Computed values

Within transition-state theory on CCSD(T)//PBE0-D3(BJ), the gas-phase reaction Ti(NMe2)3(NEt2) → TiH(NMe2)3 + EtN=CHMe (remark: not checked against measurements) is found to have a log10 k_uni (s⁻¹) in the high-pressure limit at 200 °C of -7.3, a log10 k_uni (s⁻¹) in the high-pressure limit at 300 °C of -3.8 and a log10 k_uni (s⁻¹) in the high-pressure limit at 400 °C of -1.3. A gallium-on-zinc antisite next to a zinc-on-gallium antisite (Ga_Zn–Zn_Ga) in InGaZnO4 (IGZO) [#10] (Ga and Zn ordered in rows, charge 0, atom: Zn with 5 O at 1.97 to 2.44 Å, part of the defect) was studied in HSE06 ΔSCF on r2SCAN geometries (remark: such values missed their lab check, which had only other elements), where its Zn 2p core-level shift relative to the perfect crystal equals -0.05 eV.